Hf$_2$Ir (I4/mcm, no. 140) | PET-MAD-S 1.6 (machine-learned potential) (remark: without LO-TO splitting) | highest-frequency Γ mode without LO–TO splitting: 189 1/cm
NaLi$_2$As (R3m, no. 160) | SG4 | heat of formation: -0.50 eV atom⁻¹